{"compound": "Ba3Ga2Ge2", "space_group": "Immm", "system": "(010) surface, 12.4 Å film", "method": "HSEsol", "remark": "doubtful: it includes the strain energy of another functional's geometry", "E_surf [J/m^2]": 0.9}
{"compound": "BaGdO₃", "space_group": "R3̄c", "system": "(101̄0) surface plane, film 7.1 angstroms in thickness", "method": "HSE06 hybrid DFT", "remark": "doubtful: it includes the strain energy of another functional's geometry", "E_surf [J/m^2]": 0.6}
{"compound": "Y2Au2Pb", "space_group": "P42/mnm", "system": "(100) surface, 15.9 Å film", "method": "HSEsol", "remark": "doubtful: it includes the strain energy of another functional's geometry", "E_surf [J/m^2]": 1.3}
{"compound": "D024 ZrPt3", "space_group": "P63/mmc", "system": "(0001) surface, 16.2 Å film", "method": "DFT (PBEsol)", "E_surf [J/m^2]": 2.1}
{"compound": "CoPd2", "space_group": "Immm", "system": "(010) surface, 9.2 Å film", "method": "DFT (PBEsol)", "E_surf [J/m^2]": 2.2}
{"compound": "Ga₂In₃P₄Sb", "space_group": "Cm", "system": "(010) surface plane, film 4.1 angstroms in thickness", "method": "TM", "remark": "doubtful: it includes the strain energy of another functional's geometry", "E_surf [J/m^2]": 0.6}
{"compound": "ordered PbS₀.₅Se₀.₅", "space_group": "P4/nmm", "system": "(100) surface plane, film 13.0 angstroms in thickness", "method": "HSE03", "remark": "doubtful: it includes the strain energy of another functional's geometry", "E_surf [J/m^2]": 0.2}
{"compound": "AuKS₃", "space_group": "C2/c", "system": "(001) surface plane, film 6.9 angstroms in thickness", "method": "PET-OMat-S (machine-learned potential)", "E_surf [J/m^2]": 0.0}
{"compound": "C₂OZr₃", "space_group": "C2/m", "system": "(010) surface plane, film 9.8 angstroms in thickness", "method": "DFT (PBEsol)", "E_surf [J/m^2]": 2.5}
{"compound": "ordered Rb₀.₅Li₀.₅Cl", "space_group": "Cmcm", "system": "(100) surface plane, film 6.1 angstroms in thickness", "method": "PET-OMat-S+D3(BJ) (machine-learned potential)", "E_surf [J/m^2]": 0.4}
{"compound": "TaNb6Mo2", "space_group": "C2/m", "system": "(100) surface, 9.7 Å film", "method": "HSEsol", "remark": "doubtful: it includes the strain energy of another functional's geometry", "E_surf [J/m^2]": 3.2}
{"compound": "La₃Mn₂N₅", "space_group": "Immm", "system": "(100) surface plane, film 3.6 angstroms in thickness", "method": "r2SCAN meta-GGA", "remark": "not the ground state", "E_surf [J/m^2]": 0.9}
{"compound": "Nb₃Si₂", "space_group": "P4/mbm", "system": "(101) surface plane, film 10.8 angstroms in thickness", "method": "r2SCAN meta-GGA", "E_surf [J/m^2]": 2.6}
{"compound": "4H-Ag", "system": "(101̄1) surface plane, film 4.2 angstroms in thickness", "method": "DFT (PBEsol)", "E_surf [J/m^2]": 1.1, "expt.": "Ag (Fm-3m): mean surface energy 1.14 J/m² (crystal-vapor)"}
{"compound": "Pb2RuBiO6", "space_group": "P21/c", "system": "(001) surface, 8.3 Å film", "method": "SevenNet-l3i5 (machine-learned potential)", "remark": "not the ground state", "E_surf [J/m^2]": 0.4}
{"compound": "Al₂Ga₃NP₄", "space_group": "Cm", "system": "(010) surface plane, film 5.6 angstroms in thickness", "method": "DFT (PBEsol)", "E_surf [J/m^2]": 1.0}